Simulation summary

Formula  Symmetry  Case  Functional  Calculated energy gap [eV]
SrCaNBr  R-3m  with the lattice vectors of SrCaNI  DFT (LDA)  2.06
ordered AgIn0.5Ga0.5Se0.5Te1.5  P1  4 GPa  DFT-HSE06  1.30
Ta3NbCo4Si4  P-43m  -  M06-SX  1.94
Li3YP2  P-3m1  -  CAM-B3LYP  3.33
CaAl2Te4  I422  -  DFT-HSE06  2.09
SrHf2Pt2  I4/mmm  -  DFT-HSE06  0.00
Sc3InN4  Pm-3m  at 7.5 GPa  DFT-HSE06  1.36
AgAuBr2Cl2  P-1  -4.5% (001) biaxial strain, out-of-plane dimension fixed  HSE06+D3(BJ)  1.22
Ga3AsSb2  Cmc2_1  -  DFT-HSE06  0.53
Ba3Sb2O8  R-3m  -  DFT-HSE06  4.72
ordered Zr0.5Ti0.5SnSSe3  Cm  -  MVS  0.65
Hf2SnS4Se2  P-3m1  +1.8% shear deformation between [0001] and [1-100]  vdW-DF  0.51